Calculated properties

## an extra Rh atom in amorphous HfAl2O5, charge +3, Fermi level at mid-gap, mean over cells' lowest sites
DD-PBE0 on r2SCAN geometries results
remark: not checked against measurements; a learned potential made the glass; the glass settled further in some cells
solution energy (atomic Rh reference): -1.21 eV

## RuTi (#221), Ca at the Ti position (Ca_Ti), Δμi ≤ 0 and vacancy E_f ≥ 0 as the only bounds on the rich limits, no limits from other compounds
PBEsol on r2SCAN geometries results
remark: not checked against measurements; may not be converged with the cell's size
dissolution energy of Ca from bulk Ca (Ru-rich): 1.30 eV
dissolution energy of Ca from bulk Ca (Ti-rich): 2.81 eV

## IrSi (#62), Ga at an interstitial site (Ga_i)
DFT (r2SCAN) results
remark: not checked against measurements; it pushes an atom of Si off its site
heat of solution of Ga from bulk gallium: 1.94 eV

## W (#229), substitutional Cd (Cd_W)
RPBE on r2SCAN geometries results
remark: not checked against measurements
heat of solution of Cd from bulk cadmium: 2.42 eV

## HfC (Fm-3m), Sb on C's site
optB86b-vdW on r2SCAN geometries results
remark: not checked against measurements
Sb impurity formation energy, referenced to bulk Sb and diamond: 6.09 eV

## NbSi2 (#180), Co at the Si position (Co_Si)
optB86b-vdW on r2SCAN geometries results
remark: not checked against measurements
Co impurity formation energy, referenced to bulk Co and bulk Si: 1.39 eV

## Mo3Al (#223), Be at the Mo position (Be_Mo)
PBEsol on r2SCAN geometries results
remark: not checked against measurements
Be impurity formation energy, referenced to bulk Be and bulk Mo: 1.71 eV

## Os (#194), substitutional Nb (Nb_Os)
RPBE on r2SCAN geometries results
remark: not checked against measurements
heat of solution of Nb from bulk niobium: -0.53 eV